DFT results

Sn5Se2Te3 (R-3m) (-1.2% uniaxial strain along [0001]) was studied in DFT (r2SCAN), where its volume equals 30.1 Å³ per atom.

In$_{6}$Te (R$\bar{3}$m, #166) was studied in DFT (r2SCAN), where its volume equals 36.2 Å³ per atom.